{"formula": "sphalerite-type AlN with Ca and Sn occupying 4.17% and 4.17% of the cation sublattice, respectively", "case": "no applied stress, one SQS realization with cell contents Al₄₄Ca₂Sn₂N₄₈", "xc": "r2SCAN+rVV10", "remark": "the same calculation in HSE06 missed its lab check", "calculated band-gap energy (counting any defect levels) [eV]": 2.5}
{"formula": "hexagonal La₂O₃ with a bare (0001) surface", "case": "surface O atom (bonded to 4 La; 1.3 Å below the adsorbate-free surface's top heavy atom; one of 2 alike) beside reacted Si2Cl6 (split into Cl4Si2 (on La and O) and 2 × Cl (on La)), 0.83 nm⁻² coverage", "xc": "PBEsol ΔSCF on r2SCAN+rVV10 geometries", "remark": "its lab check passed, but had no case like this; the substrate's O line converged slowly; other products may be lower; a little less sure, as it converged slowly", "O 1s relative binding energy (substrate line set to zero) [eV]": -0.21}
{"formula": "Si(100)-(2×1) with one Si–OH and one Si–H on every dimer (same-side OH ordering along the row)", "case": "reaction O-H* + ZrCp(NMe2)3 → O-Zr(C5H5)(NMe2)2* + HNMe2 (first ligand exchange), lateral cell size 1.18 nm²", "xc": "r2SCAN+rVV10", "ZPE correction to E_ads (before reaction) [eV]": 0.02, "ZPE correction to the reaction energy from separated reactants to separated products [eV]": 0.05}
{"formula": "hafnium silicate (HfSiO₄)", "sg": "I4₁/amd", "case": "nitrogen–fluorine complex (N_O–F_O), minimum-energy configuration at every charge state", "xc": "HSE06", "remark": "the pair may not be bound; not checked against measurements", "formation energy relative to the unstrained crystal at -1.5% hydrostatic volume strain, charge +2, Fermi energy at the valence band edge [meV]": 79, "formation energy relative to the unstrained crystal at +1.5% hydrostatic volume strain, charge +2, Fermi energy at the valence band edge [meV]": -92, "change in defect formation energy at -2% biaxial strain in the (001) plane for charge state +2, with the Fermi level at the VBM [meV]": -8, "change in defect formation energy at +2% biaxial strain in the (001) plane for charge state +2, with the Fermi level at the VBM [meV]": -57, "change in defect formation energy at -1% strain under uniaxial stress along [100] for charge state +2, most favorable orientation, Fermi level at the VBM [meV]": -6, "change in defect formation energy at +1% strain under uniaxial stress along [100] for charge state +2, most favorable orientation, Fermi level at the VBM [meV]": -28}
{"formula": "OH adsorbed on CO-precovered Mo(110) with 10.7 CO per nm²", "case": "lateral cell area: 1.12 nm²", "xc": "RPBE//rev-vdW-DF2", "remark": "the same calculation in rev-vdW-DF2 missed its lab check on clean surfaces", "formation energy with H₂O(g) and H₂(g) as reference states [eV]": -0.04, "ΔE_ads relative to the clean surface (positive = weaker adsorption) [eV]": 0.84}
{"formula": "Cu(100) with adsorbed MoCl₅ and no other surface species or termination layer", "case": "molecular adsorbate, areal density 0.99 nm⁻²", "xc": "vdW-DF2", "remark": "the same calculation in r2SCAN+rVV10 missed its lab check", "adsorbate binding energy Eb (more negative = stronger binding) [eV]": -2.35}
{"formula": "layered hexagonal (held flat) GaN with Be on 8.33% of the cation sites and Si on 8.33% of the cation sites", "case": "stress-free, one quasi-random Ga40Be4Si4N48 cell", "xc": "HSE06 on r2SCAN+rVV10 geometries", "remark": "this method missed its lab check", "calculated band-gap energy (counting any defect levels) [eV]": 2.9}
{"formula": "uncovered (111) face of CoSi₂ with a terminal silicon–cobalt–silicon trilayer", "case": "Cl atom (in Cl3Ta; bonded to Ta, and to Co and Si of the surface) of reacted TaCl5 (split into Cl3Ta (on Co and Si), Cl (on Si) and Cl (on Co and Si)), 0.91 nm⁻² coverage", "xc": "RPBE ΔSCF on r2SCAN+rVV10 geometries", "remark": "not checked against measurements; other products may be lower", "ΔEB(Cl 2p3/2) + Φ(adsorbate-free surface), relative to the average over 5 Cl bonded to Ta in gaseous TaCl₅ [eV]": -1.41}
{"formula": "magnesium oxide (MgO)", "sg": "Fm-3m", "case": "osmium substituting for magnesium, total spin moment of 0 μB in the 0 charge state and 1 μB in the -1 charge state", "xc": "DD-r2SCAN", "remark": "from an extrapolated curve; such barriers missed their lab check, and real ones can be far lower", "Eb (Marcus), electron capture, q = 0 [eV]": 0.11}
{"formula": "AgCl (100) surface", "case": "reaction Ag* + Cl* + CO(g) → Ag vacancy + AgCl(CO)(g) at a top Ag atom (originally bonded to 4 Cl), A = 1.81 nm² per surface cell", "xc": "RPBE//r2SCAN+rVV10", "remark": "not checked against measurements; the whole slab distorted, so it may not be the real surface", "net reaction energy per atom removed [eV]": -0.16}
{"formula": "second activated complex in the rupture of the Si–N bond of Si(NH₂)₂(OH)–NHSiH₃ (a cluster mimicking silicon nitride) by HF₂⁻ in aqueous medium", "case": "4 further explicit waters, etchant at 1 mol/L, associative path; at this point: H transfer", "xc": "ωB97M-V/SMD//B3LYP-D4", "Wiberg bond index (WBI) for the Si-N bond to the departing group": 0.58, "IAO net charge q(Si) of the central atom [e]": 1.82, "intrinsic atomic orbital (IAO) charge of the departing nitrogen [e]": -1.04}
{"formula": "4H-silicon carbide", "sg": "P6₃mc", "case": "iridium interstitial, 4H, q = +2, S = 1/2, approx. Cs point group", "xc": "r2SCAN on HSE06 geometries", "remark": "this charge is never the stable one; sensitive to the k-mesh", "total spin population on the C atoms [electrons]": 0.28, "total spin population on the Ir atoms [electrons]": 0.44, "total spin population on the Si atoms [electrons]": 0.28}
{"formula": "shorted FeCAP made of (111)-oriented Pca21 Hf₀.₅Zr₀.₅O₂ and Ru(0001) electrodes", "case": "6 cation planes thick, ordered alloy, hcp Ru strained to fit the film, abrupt single-domain model, polarization counted from cubic fluorite, with Mg in place of all the outermost cations and 1 O removed for each outermost cation at its top interface, polarized away from the top interface", "xc": "PBEsol with a finer k-mesh on r2SCAN+rVV10 geometries", "remark": "the same calculation in HSE06 missed its lab check", "electron injection barrier at the electrode from which the polarization points away [eV]": 2.56, "electron injection barrier at the electrode to which the polarization points [eV]": 1.69, "hole SBH at the interface on the tail side of the polarization vector [eV]": 1.44, "EF − EV at the interface that the polarisation points towards [eV]": 2.31}
{"formula": "the reaction 2 Ni(EtCp)2(g) + 54 Al(CH3)2Cl(g) → Ni2Al3(s) + 24 AlH(CH3)2(g) + 27 Al(CH3)Cl2(g) + 18 C2H2(g) + 25 CH3(g)", "xc": "r2SCAN+rVV10//rev-vdW-DF2", "remark": "this method missed its lab check, putting depositions too far uphill", "electronic energy change of the reaction, ΔE [eV]": 103.68, "thermodynamic driving force as ΔG of reaction at 200 °C, each gas at 1 bar [eV]": 71.17, "thermodynamic driving force as ΔG of reaction at 300 °C, each gas at 1 bar [eV]": 65.77, "thermodynamic driving force as ΔG of reaction at 400 °C, each gas at 1 bar [eV]": 60.31}
{"formula": "a shorted capacitor of tetragonal (P4mm) BaTiO3 (001) on SrO-ended SrRuO3(001) and under Ir(001)", "case": "17 cation planes thick, ending in TiO2, cubic perovskite SrRuO3 and fcc Ir strained to fit the film, abrupt single-domain model, polarized away from the top interface, reached by spontaneous reversal from the opposite polarity, at the interface that the polarization points toward", "xc": "r2SCAN+rVV10", "remark": "not checked against measurements", "interlayer spacing between the last cation layer of the film and the first electrode layer [angstrom]": 1.87, "out-of-plane buckling of the electrode's atomic layer adjacent to the film [angstrom]": 0.12, "areal charge density σ of the nearer electrode half from Bader analysis [e/nm²]": 0.47, "average atoms-in-molecules (AIM) charge q(O) of the film's outermost oxygen [e]": -1.32, "z(outermost O) − z(outermost cations) in the film (z pointing outward) [angstrom]": -0.09}
{"formula": "B1-phase AlN with Zn occupying 8.33% and Sn occupying 8.33% of cation sites", "case": "no applied stress, one SQS realization with cell contents Al₄₀Zn₄Sn₄N₄₈", "xc": "r2SCAN+rVV10", "remark": "this method missed its lab check", "energy relative to the wurtzite phase [meV per formula unit]": 381.9}
{"formula": "amorphous InZnO_x (In/Zn = 5/1)", "case": "In atom (bonded to 6 O; 3.54 Å from the defect) at an O vacancy holding one H (charge +1; as H on metal; the missing O was bonded to 4 In; nearest metals In at 2.1 Å, In at 2.2 Å, In at 2.2 Å, In at 2.4 Å and In at 3.8 Å)", "xc": "r2SCAN", "remark": "such values missed their lab check, which had only other elements; a learned potential made the glass; includes a lasting rearrangement of the glass; the sign means little, as η is near 1", "¹¹⁵In NQCC (C_Q) [MHz]": -89, "EFG asymmetry parameter η": 0.93}
{"formula": "H/Ge(110)", "case": "reaction GeH3SiH3(g) + H* → SiH3* + GeH4(g) (exchange with a surface group; the two bonds swap partners) at a surface Ge atom, lateral cell area of 1.36 nm²", "xc": "ωB97M-V//r2SCAN+rVV10", "remark": "not checked against measurements", "activation barrier relative to the adsorbed state [eV]": 2.63, "ΔE‡ measured from the infinitely separated reactants [eV]": 2.34, "reverse barrier from the adsorbed products [eV]": 2.79, "overall activation energy, largest rise from any state to a later one, with desorption included [eV]": 2.63}
{"formula": "Pt adatom on single-layer 1T-PtS₂", "xc": "transition-state theory on rev-vdW-DF2 with r2SCAN+rVV10's prefactor", "remark": "the same calculation in r2SCAN+rVV10 missed its lab check on barriers", "k_hop per path along the easiest direction (T = 25 °C) [s⁻¹]": 7.9e+09, "k_hop per path along the easiest direction (T = 100 °C) [s⁻¹]": 2.4e+10, "k_hop per path along the easiest direction (T = 250 °C) [s⁻¹]": 8.8e+10}
{"formula": "α-cristobalite SiO₂(101) surface with 4.9 single silanol groups per nm²", "case": "band of the bend of CH bonded to two C and Ru (the 5th highest in wavenumber of 6 such; 2 modes per cell) at the reacting site after the step O-H* + RuCpEt(CO)2 → O-Ru(C5H5)(CO)2* + C2H6, A_cell = 1.6 nm²", "xc": "rev-vdW-DF2", "remark": "such values missed their lab check in r2SCAN+rVV10; the product may have lower forms", "intensity-weighted harmonic frequency ΣI_iω_i/ΣI_i [1/cm]": 920}
{"formula": "amorphous InZnO_x (In/Zn = 1/2)", "case": "O atom (bonded to 1 In and 3 Zn at 1.97 to 2.37 Å), pristine structure from quench run 3", "xc": "HSE06 on r2SCAN geometries", "remark": "such values missed their lab check; a learned potential made the glass", "¹⁷O quadrupole coupling C_Q (eQV_zz/h) [MHz]": 2.59}
{"formula": "GaEt3 adsorbed on bare rutile TiO2(110)", "case": "coverage 0.87 per nm², intact", "xc": "r2SCAN+rVV10", "remark": "at best metastable, as a reacted form is lower in r2SCAN+rVV10", "deformation energy of the surface [eV]": 0.28, "molecular deformation energy on adsorption [eV]": 0.54, "adsorbate-slab interaction energy, excluding deformation energies [eV]": -2.18, "Ec^nl contribution to E_ads [eV]": -0.70}
{"formula": "GaN(0001), with three F for every four top Ga atoms", "case": "ligand transfer F* + TiCl4 → Cl* + TiFCl3, which hands Cl to a top Ga atom (originally bonded to 3 N and 3 F), 1.40 nm² cell", "xc": "RPBE//r2SCAN+rVV10", "remark": "r2SCAN+rVV10 missed its lab check on barriers; a higher saddle may lie on the way; a lower path may exist; a more strongly bound state lies off this path; other bonds change too; the polar slab has an unscreened field; the saddle may be that of another motion", "overall energy barrier, desorption included (largest energy rise from any state to any later state) [eV]": 0.24}
{"formula": "isolated Ru atom adsorbed on Rh(111) covered by two pseudomorphic Co overlayers", "xc": "transition-state theory on RPBE with PBEsol's prefactor", "remark": "not checked against measurements; it's partly embedded in the top layer; functionals disagree on its spin; the added element's arrangement is assumed", "k_hop per path along the easiest direction (T = 25 °C) [s⁻¹]": 2.2e+08, "k_hop per path along the easiest direction (T = 100 °C) [s⁻¹]": 1.6e+09, "k_hop per path along the easiest direction (T = 250 °C) [s⁻¹]": 1.5e+10, "k_hop per path along the easiest direction (T = 400 °C) [s⁻¹]": 5e+10}